Calculated properties

Formula	Space group	System	Functional	Remark	Result
rutile GeO2	P42/mnm	N on O's site next to a vacancy of O	DFT-HSE06	N_O–v_O(+4) may not be converged	transition level above valence band (+4/+2) 0.16 eV; transition level below conduction band (+4/+2) 3.58 eV
In4Se3	Pnnm	Br on Se's site, site 4g at 0.34 0.42 0	r2SCAN+rVV10 with HSE06 band edges	-	transition level above valence band (+1/0) 0.59 eV; transition level below conduction band (+1/0) 0.00 eV